Simulation summary

MoPt2-type VPt$_{2}$ (001) [Immm, orthorhombic], t$_{film}$ = 4.2 Å by MEAM (force field) → surface energy σ 2.92 J/m2
TaW (100) [Cmmm, orthorhombic], t$_{film}$ = 9.6 Å by DFT-PBEsol → surface energy σ 3.80 J/m2
ε-FeSi (001), t$_{film}$ = 11.1 Å by DFT-r2SCAN (remark: doubtful) → surface energy σ 2.72 J/m2
CoFe [P-6m2], (11-20) surface, 6.2 Å film by DFT-PBE (remark: not the ground state) → surface energy σ 2.06 J/m2
BAlN$_{2}$ (010) [Pmn2$_{1}$, orthorhombic], t$_{film}$ = 20.2 Å by DFT (LDA) (remark: doubtful: it includes the strain energy of another functional's geometry) → surface energy σ 6.14 J/m2
AlVC$_{2}$ (10-10) [P6$_{3}$mc, hexagonal], t$_{film}$ = 14.3 Å by DFT-PBEsol → surface energy σ 1.92 J/m2
Mg3Zn2O5 [I4/mmm], (110) surface, 8.5 Å film by rigid-ion Morse (force field) → surface energy σ 1.06 J/m2
InScO$_{3}$ (100) [C2/m, monoclinic], t$_{film}$ = 5.8 Å by vdW-DF-C09 (remark: doubtful: it includes the strain energy of another functional's geometry) → surface energy σ 1.32 J/m2
CrTi$_{3}$ZrN$_{5}$ (110) [I4mm, tetragonal], t$_{film}$ = 4.3 Å by SevenNet-l3i5 (machine-learned potential) → surface energy σ 1.05 J/m2
CaCl$_{2}$ (111) [Fm-3m, cubic], t$_{film}$ = 7.6 Å by revPBE (remark: doubtful: it includes the strain energy of another functional's geometry) → surface energy σ -0.01 J/m2
Sr$_{2}$Pt$_{2}$Cd (100) [Immm, orthorhombic], t$_{film}$ = 6.8 Å by DFT-PBEsol → surface energy σ 0.88 J/m2
chalcopyrite In$_{0.5}$Ga$_{0.5}$P (110), t$_{film}$ = 6.0 Å by DFT-PBE (remark: doubtful: it includes the strain energy of another functional's geometry) → surface energy σ 0.68 J/m2
In4AlP3As2 [Cm], (010) surface, 6.2 Å film by MACE-MPA-0 (machine-learned potential) → surface energy σ 0.56 J/m2
PtO (101) [P4$_{2}$/mmc, tetragonal], t$_{film}$ = 10.7 Å by DFT (LDA) (remark: doubtful: it includes the strain energy of another functional's geometry) → surface energy σ 1.20 J/m2
PdSe$_{2}$ (010) [Pa-3, cubic], t$_{film}$ = 6.3 Å by DFT-r2SCAN (remark: doubtful: it includes the strain energy of another functional's geometry) → surface energy σ 0.26 J/m2
Ba$_{2}$Te$_{3}$ (110) [I4$_{1}$md, tetragonal], t$_{film}$ = 4.7 Å by DFT-PBE → surface energy σ 0.24 J/m2